Simulation summary

Q: What does r²SCAN give for dissolved Si in Sc-Al compound ScAl (space group Pm-3m) (Δμ_i ≤ 0 and vacancy E_f ≥ 0 as the only bounds on the rich limits, no limits from other compounds) (remark: this method missed its lab check; this route is in doubt)?
A: The Q (V_Al mechanism, equilibrium, Sc-rich, from the most stable site) is 2.93 eV and the Q (V_Al mechanism, equilibrium, Al-rich, from the most stable site) is 3.91 eV.